| crystal | symmetry | theory | remark | hole effective mass (harmonic mean over directions) [m_e] |
|---|---|---|---|---|
| CsTiTe2 | #15 | r2SCAN+rVV10 | doubtful | 3.931 |